## BiK2NbO6 [Fm-3m]
DFT-PBEsol results
mean electron mass: 0.25 electron masses